Ge3Si (No. 156), (11-20)-oriented surface, 11.9 Å thick hydrogen-passivated film | DFT-PBEsol | conduction band minimum below the vacuum level 3.53 eV
ZrSnS4, two-dimensional (2D) nanosheet | DFT-PBEsol | conduction band minimum below the vacuum level 6.29 eV
Cs2FI (No. 166), (11-20)-oriented surface, 9.6 Å thick film | DFT (LDA) | conduction band minimum below the vacuum level 2.12 eV
diarsenic triselenide (No. 12), two-dimensional (2D) nanosheet, 1L | PBE+D3(BJ) | conduction band minimum below the vacuum level 4.34 eV
CdHgS2 (P3m1), (11-20) surface, 4.2 Å film | DFT-r2SCAN | conduction band minimum below the vacuum level 4.00 eV
BiSbSeTe2 (No. 160), two-dimensional (2D) nanosheet, 2-layer slab | PBE+D3 (remark: doubtful) | conduction band minimum below the vacuum level 4.55 eV
MgZnSe2 (No. 156), (11-20)-oriented surface, 4.1 Å thick film | PBE0@PBE | conduction band minimum below the vacuum level 2.71 eV
anosovite-type tritantalum pentanitride, (001)-oriented surface, 15.4 Å thick film | BLYP | conduction band minimum below the vacuum level 3.28 eV
HfSiO4 (Cmmm), (010) surface, 6.6 Å film | DFT-PBEsol | conduction band minimum below the vacuum level 5.35 eV
ditantalum pentoxide (No. 65), (010)-oriented surface, 6.5 Å thick film | DFT-PBEsol | conduction band minimum below the vacuum level 3.73 eV; vs experiment: Ta2O5 (phase not stated): electron affinity 3.3 eV
MgZn4S5, film with its surfaces parallel to the (11-20) planes, thickness ≈ 8 Å, indices referred to the ordered cell, O substituted for the outermost S | revPBE | conduction band minimum below the vacuum level 3.62 eV
Cd2P3I (No. 15), (001)-oriented surface, 11.1 Å thick film | DFT-r2SCAN (remark: doubtful: a missing or small moment may come from starting with too little spin, or none) | conduction band minimum below the vacuum level 4.97 eV
KH2N (P42/ncm), (100) surface, 5.0 Å film | DFT-r2SCAN | conduction band minimum below the vacuum level 1.03 eV
hexagonal lutetium sesquioxide, (10-11)-oriented surface, 8.1 Å thick film | DFT-PBEsol | conduction band minimum below the vacuum level 2.18 eV; vs experiment: Lu2O3 (Ia-3): electron affinity 2 eV
Sr2HfTiO6 (No. 87), (100)-oriented surface, 8.4 Å thick film | DFT-PBE | conduction band minimum below the vacuum level 3.03 eV
Be3Zn3S4Se2 (No. 8), (010)-oriented surface, 11.2 Å thick film | DFT-PBE | conduction band minimum below the vacuum level 3.26 eV
LiF (Fm-3m), (001) surface, 13.7 Å film | PBE+D3(BJ) | conduction band minimum below the vacuum level 0.60 eV; vs experiment: LiF (Fm-3m): electron affinity 1 eV (nanostructure, 15 nm nanocrystalline film on Si(001), not epitaxial, (e)
Li4Cl3Br (No. 12), (010)-oriented surface, 7.3 Å thick film | DFT-r2SCAN | conduction band minimum below the vacuum level 1.26 eV
In2GaAs3 (No. 156), (11-20)-oriented surface, 6.4 Å thick film | r²SCAN+D3(BJ) | conduction band minimum below the vacuum level 4.46 eV
Ga2SeS (No. 156), two-dimensional (2D) nanosheet, 1L | HSE06@PBE (remark: doubtful) | conduction band minimum below the vacuum level 3.35 eV
BiSbS3 (No. 8), two-dimensional (2D) nanosheet, 1L | DFT (LDA) (remark: doubtful) | conduction band minimum below the vacuum level 5.44 eV
B1 zinc monoxide, (001)-oriented surface, 6.4 Å thick film | PBE+D3(BJ) | conduction band minimum below the vacuum level 4.36 eV; vs experiment: ZnO (P63mc): electron affinity 4.2 eV
GeSi2N4 (P21/m), (010) surface, 7.4 Å film | PBE0@PBE | conduction band minimum below the vacuum level 3.99 eV
gallium monoarsenide, (110)-oriented surface, 8.0 Å thick film | SCAN | conduction band minimum below the vacuum level 3.99 eV; vs experiment: electron affinity 4 eV (zinc blende, single crystal, (110) face, cleaved in UHV)
chromous fluoride (No. 14), (010)-oriented surface, 11.6 Å thick film | DFT-HSE06 | conduction band minimum below the vacuum level 3.26 eV
CdI2-type hafnium(IV) sulfide, two-dimensional (2D) nanosheet, 2-layer slab | DFT-r2SCAN | conduction band minimum below the vacuum level 5.17 eV
dibismuth triselenide, two-dimensional (2D) nanosheet, +1% in-plane biaxial strain | DFT-PBE | conduction band minimum below the vacuum level 5.24 eV
SnSi2Ge3 (I-4m2), (100) surface, 4.1 Å film, hydrogen-capped | DFT-HSE06 | conduction band minimum below the vacuum level 2.91 eV
TaNbO5 (No. 11), (010)-oriented surface, 7.7 Å thick film | DFT-PBE | conduction band minimum below the vacuum level 3.99 eV
BiSbI5Br, sheet | DFT-PBE (remark: doubtful) | conduction band minimum below the vacuum level 4.11 eV
Pb2MgSeTe2 (I4mm), (110) surface, 12.6 Å film | DFT-PBEsol | conduction band minimum below the vacuum level 4.02 eV
BiSb3SeTe5 (Cm), sheet, 1 layer | r²SCAN+rVV10 | conduction band minimum below the vacuum level 4.25 eV